DFT results

According to r2SCAN, a pair made of manganese at the gallium position and sulfur at the nitrogen position in wurtzite gallium nitride (space group P6$_3$mc, hexagonal) (Cs-symmetric defect, net charge 0) has an average S–Ga bond length over 3 bonds to the defect S of 2.233 Å and a total spin magnetic moment of 5 Bohr magnetons.